DFT results

Formula, Space group, Theory, Resistivity rise at 300 K [% per K], Resistivity at 77 K [μΩ cm], Resistivity of 8nm wire along best of three axes at 300 K [μΩ cm], Current weighted mean free path at 300 K [nm], Drude lifetime at 300 K [fs], Electronic thermal conductivity by Wiedemann Franz at 300 K [W/(m K)]
ErNi2Ge2, I4/mmm, r²SCAN, 0.35, 4.3, 23, 5.7, 8.6, 32
Cu2LaGe2, I4/mmm, r²SCAN, 0.35, 2.7, 26, 11, 13, 49
In2CuCa, Cmcm, r²SCAN, 0.35, 2.9, 31, 14, 16, 50
AlAuCa, Pnma, r²SCAN, 0.36, 3.1, 31, 11, 16, 38
L21 SnCuRh2, -, r²SCAN, 0.36, 0.81, 26, 34, 40, 150
Nb5Si3B, P63/mcm, r²SCAN, 0.40, 4.2, 50, 4.5, 9.8, 19
Ni4Ge3Si, P21/m, GGA-PBEsol, 0.37, 1.5, 19, 13, 18, 69
Al2LaGe2, P-3m1, r²SCAN, 0.36, 4.1, 29, 7.7, 10, 30